With ωB97M-V without VV10//ωB97X-D3(BJ), we obtain for gaseous WO2(OH)2 (name: dihydroxodioxotungsten) a permanent dipole moment (PDM) of 2.96 D. With scalar-relativistic MP2, we obtain for a free pair of neutral germanium and tungsten atoms (lowest-lying state found, central collision (b = 0), energy in the centre-of-mass frame) (remark: not checked against measurements; lacks spin-orbit coupling, which matters here) a distance of closest approach at 1 eV of 1.831 Å, a distance of closest approach at 3 eV of 1.754 Å, a distance of closest approach at 10 eV of 1.590 Å and a distance of closest approach at 100 eV of 1.123 Å.